At the mBJ level, Sc2GeSnO7 (space group Cm) shows an electron effective mass m* of 0.88 m_e. At the optB88-vdW level, an atomically thin sheet of ordered Sn0.375Ge0.625S0.375Se0.625 shows an electron effective mass m* of 0.38 m_e. At the DFT (PBE) level, SrAl2ZrO6 (space group Imm2) (at 1.5 GPa) shows an electron effective mass m* of 1.23 m_e. According to DFT (PBE), Pb2InNbO6 (space group Pmm2) has an electron effective mass m* of 0.45 m_e. According to DFT (PBE), KLaTi2O6 (space group Amm2) has an electron effective mass m* of 0.99 m_e. According to DFT (LDA), WSSe (space group Cm) (+0.8% biaxial strain in the (100) plane) (remark: doubtful) has an electron effective mass m* of 0.48 m_e. According to DFT (PBE), InSc2BN4 (space group Cm) has an electron effective mass m* of 0.30 m_e. According to DFT (PBEsol), TiWO5 (space group Pm) has an electron effective mass m* of 0.67 m_e.